Q: What does r²SCAN+rVV10 give for Li2Sn5Cl12 (C2/m)?
A: The Vzz(Li) is -0.031 ×10²¹ V/m², the Li-site field-gradient asymmetry parameter is 0.08, the absolute value of eQV_zz/h at the lithium nucleus is 0.030 MHz and the Li NQR frequency ν_NQR (highest line) is 0.015 MHz.